When the point defect V_{La} in hexagonal lanthanum oxide (defect charge 0, electron spin 1/2, point symmetry ~C1) is calculated with r2SCAN on HSE06 geometries (remark: a lower, rearranged state exists; the state is in doubt), the integrated spin density summed over all La sites is 0.00 electrons and the integrated spin density summed over all O sites is 1.00 electrons.